{"compound": "NiAu₂GeO₄", "space_group": "P2/c, no. 13", "system": "temperature: 300", "method": "Boltzmann equation in r²SCAN+U", "mode-averaged phonon linewidth normalized by frequency at 300 K in r2SCAN with a Hubbard U correction [%]": 1.1, "relative contribution of phonon coherences to the lattice thermal conductivity at 300 K (BTE, r2SCAN+U) [%]": 2.11}
{"compound": "gallium arsenate (GaAsO₄)", "space_group": "C222₁, no. 20", "method": "r²SCANh", "ΔHf [eV/atom]": -1.66, "lab value": "GaAsO4 (P3121): formation enthalpy -240.6 kcal/mol (298 K)"}
{"compound": "MgCoNi", "space_group": "Imma, no. 74", "method": "phonons alone in PBEsol, with the spins held in order, at 300 K", "ρph(300 K) [uOhm cm]": 12.70, "phonon-limited electron mean free path at 300 K [nm]": 11.1}
{"compound": "Ca₃Rh₇B₂", "space_group": "R-3m, no. 166", "method": "r²SCAN", "density [g/cc]": 7.67, "energy above the convex hull of competing phases [meV per atom]": 36, "cohesive energy Ec [eV/atom]": 5.26, "electronic DOS g(EF) [per eV per atom]": 0.62}
{"compound": "Li₂PdIn", "space_group": "F-43m, no. 216", "system": "(331) face", "method": "r²SCAN+rVV10", "surface energy [J/m²]": 1.02}
{"compound": "TcCoSi4", "space_group": "I4/mcm", "system": "(102) surface, no spin", "method": "r²SCAN", "electron work function [eV]": 4.90}
{"compound": "AgZn₂AlSe₄", "space_group": "I-42m, no. 121", "system": "(102) face", "method": "r²SCAN", "valence band maximum below the vacuum level [eV]": 5.89}
{"compound": "Pt2SnBi3", "space_group": "R-3", "method": "r²SCAN+rVV10", "density [g/cc]": 12.63, "energy above the convex hull of competing phases [meV per atom]": 66, "cohesive energy Ec [eV/atom]": 4.17, "electronic DOS g(EF) [per eV per atom]": 0.36}
{"compound": "Ta₂Fe₃Ga", "space_group": "P6₃/mmc, no. 194", "method": "r²SCAN", "density [g/cc]": 12.14, "energy above the convex hull of competing phases [meV per atom]": -37, "cohesive energy Ec [eV/atom]": 5.67, "electronic DOS g(EF) [per eV per atom]": 0.69}
{"compound": "Ga₃PSe₃", "space_group": "Pmn2₁, no. 31", "method": "HSE06 with spin-orbit coupling where it matters, averaged at 300 K", "average hole effective mass (HSE06) [m_e]": 0.77}
{"compound": "NiAs-type scandium monotelluride", "method": "PBEsol with the coupling to phonons, with spin-orbit coupling", "Sommerfeld coefficient with SOC [mJ/(mol K²)]": 5.18}
{"compound": "PrCu₄Al", "space_group": "Cmmm, no. 65", "system": "(110) face", "method": "r²SCAN", "surface energy [J/m²]": 1.37}
{"compound": "LaMnPN", "space_group": "P4/nmm, no. 129", "method": "r²SCAN", "site magnetic moment (max.) [μ_B]": 3.57, "μ_0M_s [T]": 0.06, "magnitude of the spin polarization at the Fermi level [%]": 16, "min(E_non-FM) − EFM [meV per magnetic atom]": -251}
{"compound": "calcium orthostannate (Ca₂SnO₄)", "space_group": "Pbam, no. 55", "method": "r²SCAN", "lattice thermal conductivity along the a axis at 300 K from the Boltzmann transport equation with r2SCAN [W m⁻¹ K⁻¹]": 8.71, "b-axis κl at T = 300 K obtained by solving the BTE with the r²SCAN functional [W m⁻¹ K⁻¹]": 8.79, "c-axis lattice thermal conductivity at 300 K from the Boltzmann transport equation with r2SCAN [W m⁻¹ K⁻¹]": 16.93, "phonon mean free path at 50% cumulative lattice thermal conductivity at 300 K (BTE, r2SCAN) [nm]": 34.2, "directionally averaged lattice thermal conductivity κl at 300 K for a monoisotopic composition (Peierls–Boltzmann equation, r2SCAN) [W m⁻¹ K⁻¹]": 11.66, "τ_4ph⁻¹/τ_tot⁻¹ for heat-carrying modes (r2SCAN-BTE, T = 300 K) [%]": 5.4}
{"compound": "Bi₂NiO₆", "space_group": "P4₂/mnm, no. 136", "system": "temperature: 300, mass of: O, mass: 64.0", "method": "Boltzmann equation in r²SCAN+U, with O's mass set to 64", "remark": "without scattering by spins", "b-axis lattice thermal conductivity κl at T = 300 K from Boltzmann transport theory in r2SCAN+U, with one element assigned a different mass [W m⁻¹ K⁻¹]": 5.89, "κph ∥ c (300 K, phonon BTE, r2SCAN+U, mass of one atomic species changed) [W m⁻¹ K⁻¹]": 7.55}
{"compound": "BiGaTeO₆", "space_group": "P312, no. 149", "method": "r²SCAN", "ΔHf [eV/atom]": -1.49}